First-principles data

Ga3InTeSe3 (No. 156) ((0001) in-plane biaxial strain of +0.75%) was studied in PBE+D3(BJ) (remark: without LO-TO splitting), where its top optical phonon equals 293 cm-1.

Within DFT-PBE, HgRb2F4 (No. 139) (pressure: 2 GPa) is found to have a volume of 21 Å³/atom.

MoWO6 (No. 38) ((001) in-plane biaxial strain of +1%) was studied in DFT-PBE, where its volume equals 15 Å³/atom.

Within PBE+D3(BJ), VNb3Se4Te4 (No. 156) is found to have a largest spin moment on one atom of 0.757 μB.

Within LDA (VWN), antifluorite dipotassium telluride (remark: doubtful) is found to have a hole mass (harmonic mean over directions) of 2.343 m_e.

Within MACE-MPA-0 (machine-learned potential), RhFe3N (No. 221) is found to have a bulk modulus of 150 GPa.

Within SevenNet-0 (machine-learned potential), antiperovskite PdFe3N is found to have a shear modulus (Hill average) of 72.01 GPa, a Young's modulus (Hill average) of 195.6 GPa, an elastic constant C11 of 353.0 GPa, an elastic constant C12 of 167.3 GPa and an elastic constant C44 of 60.71 GPa.

Within BLYP, Sn2ScNaO6 (No. 121) is found to have a hole mass (harmonic mean over directions) of 1.030 m_e.

Within PET-OMat-S (machine-learned potential), Zn4ScNaP4 (No. 10) is found to have a lowest optical phonon at the zone centre (negative if imaginary) of 76.60 cm⁻¹.

An isolated sheet of hafnium nitride bromide (+3% in-plane biaxial strain) was studied in revTPSS, where its computed smallest direct gap equals 1.858 eV.

gadolinium nickel borocarbide (No. 139) was studied in PET-OMat-S (machine-learned potential), where its energy of formation equals -0.5 eV/atom.

Within DFT-PBEsol, VCdO3 (No. 99) is found to have a lowest optical phonon at the zone centre (negative if imaginary) of 97.19 cm⁻¹.